Simulation summary

CaZnGe (space group P-6m2) by r²SCAN → SC transition temperature (mu star = 0.10) 1.6 K, SC transition temperature (mu star = 0.16) 0.50 K
Sc3InO (space group Pm-3m) by r²SCAN → SC transition temperature (mu star = 0.10) 0.45 K, SC transition temperature (mu star = 0.16) 0.00 K
ScZr2N3 (space group Immm) by r²SCAN → SC transition temperature (mu star = 0.10) 5.7 K, SC transition temperature (mu star = 0.16) 1.9 K
Sc3Se4 (space group Cmmm) by r²SCAN → SC transition temperature (mu star = 0.10) 0.00 K, SC transition temperature (mu star = 0.16) 0.00 K
TaIrGa (space group P-62m) by r²SCAN → SC transition temperature (mu star = 0.10) 2.2 K, SC transition temperature (mu star = 0.16) 0.72 K
alpha-MoSi2 (space group I4/mmm) by r²SCAN → SC transition temperature (mu star = 0.10) 0.00 K, SC transition temperature (mu star = 0.16) 0.00 K
FeAl6 (space group Cmcm) by r²SCAN → SC transition temperature (mu star = 0.10) 1.7 K, SC transition temperature (mu star = 0.16) 0.35 K
Ca2Cu6P5 (space group I4/mmm) by r²SCAN → SC transition temperature (mu star = 0.10) 1.2 K, SC transition temperature (mu star = 0.16) 0.35 K